Q: What does r2SCAN+rVV10 give for Pt1 Sb1 Se1 in P2_13?
A: The heat of formation is -0.47 eV/atom.

Task: estimate the r2SCAN meta-GGA result for Ca2 Cu1 N2 in I4/mmm.
Answer: heat of formation -0.71 eV/atom

Task: estimate the r2SCAN meta-GGA result for ordered Bi6W0.5Mo1.5TeO18 in P1.
Answer: heat of formation -1.60 eV/atom

Task: estimate the r2SCAN meta-GGA result for Al3Te5 in P21.
Answer: heat of formation -0.44 eV/atom

Q: What does HSE06 hybrid DFT give for AgGa3SbAsS2 in Pmc21?
A: The heat of formation is -0.45 eV/atom.

Q: What does r2SCAN meta-GGA give for Al1 Re1 Si1 in P4/nmm?
A: The heat of formation is -0.52 eV/atom.

Task: estimate the r2SCAN meta-GGA result for C1 N1 Re3 in R3m.
Answer: heat of formation -0.01 eV/atom

Task: estimate the r2SCAN meta-GGA result for Cs6 O7 Sn2 in P2_1/c.
Answer: heat of formation -1.66 eV/atom

Q: What does r2SCAN meta-GGA give for Re1 Tc1 W2 in P4_2/mmc?
A: The heat of formation is 0.08 eV/atom.

Q: What does DFT (PBEsol) give for P1 Pt1 W1 in Pnma?
A: The heat of formation is -0.20 eV/atom.

Q: What does HSE06 hybrid DFT give for Hf1 Nb3 O6 in R-3?
A: The heat of formation is -2.79 eV/atom.

Task: estimate the r2SCAN meta-GGA result for Ba2 Pd1 in P6_3/mmc.
Answer: heat of formation -0.33 eV/atom

Task: estimate the r2SCAN meta-GGA result for Cs6 Hf1 O8 Rb2 Sn1 in Pc.
Answer: heat of formation -1.93 eV/atom

Q: What does r2SCAN+rVV10 give for Rb12 Se19 Th6 in P1?
A: The heat of formation is -1.76 eV/atom.

Q: What does r2SCAN+rVV10 give for Ga2 Na1 Ni1 in Cmcm?
A: The heat of formation is -0.19 eV/atom.

Task: estimate the DFT (PBEsol) result for Fe4RuSi5 in Pmma.
Answer: heat of formation -0.61 eV/atom